* otherwise H-passivated Ge(110) surface, reaction BH3(g) → BH2* + H* (dissociative adsorption) at two bonded surface atoms (bare Ge and bare Ge), 1.36 nm² slab cell: r2SCAN+rVV10 length of the newly formed B-Ge bond in the product 1.99 Å, length of the newly formed H-Ge bond in the product 1.54 Å